Calculated properties

Formula & System & Method & Distance from the Cu atom to its nearest neighbour, As (charge 0) [Å] & Displacement of the Cu atom from the lattice site (charge 0) [Å] & Distance from the Cu atom to its nearest neighbour, As (charge -1) [Å] & Displacement of the Cu atom from the lattice site (charge -1) [Å] & Distance from the Cu atom to its nearest neighbour, As (charge -2) [Å] & Displacement of the Cu atom from the lattice site (charge -2) [Å] \\
\hline
luzonite-type Ga$_3$AlAs$_4$ & Cu atom occupying a Ga lattice site ($\mathrm{Cu_{Ga}}$), ordered alloy & DD-RSH-CAM & 2.40 & 0.10 & 2.43 & 0.01 & 2.39 & 0.00 \\